SrLa4Y3Se8 [R-3m] | r2SCAN+rVV10 | electric field gradient V_zz at Sr 0.58 ×10²¹ V/m² | EFG asymmetry parameter η at the Sr site 0.00 | absolute value of the nuclear quadrupole coupling constant of strontium 4.25 MHz | highest-frequency Sr NQR line 0.709 MHz
LuNiAl2 [Cmcm] | DFT (r2SCAN) | electric field gradient V_zz at Lu -17.6 ×10²¹ V/m² | EFG asymmetry parameter η at the Lu site 0.78 | absolute value of the nuclear quadrupole coupling constant of lutetium 1486 MHz | highest-frequency Lu NQR line 298 MHz | electric field gradient V_zz at Ni 2.80 ×10²¹ V/m² | EFG asymmetry parameter η at the Ni site 0.18
NaSbCl2F4 [P42/m] | DFT (r2SCAN) | electric field gradient V_zz at F 15.3 ×10²¹ V/m² | EFG asymmetry parameter η at the F site 0.03
TiPd9In2 [P4/mmm] | DFT (r2SCAN) | electric field gradient V_zz at Ti -0.18 ×10²¹ V/m² | EFG asymmetry parameter η at the Ti site 0.00 | absolute value of the nuclear quadrupole coupling constant of titanium 1.06 MHz | highest-frequency Ti NQR line 0.227 MHz | electric field gradient V_zz at In 1.00 ×10²¹ V/m² | EFG asymmetry parameter η at the In site 0.00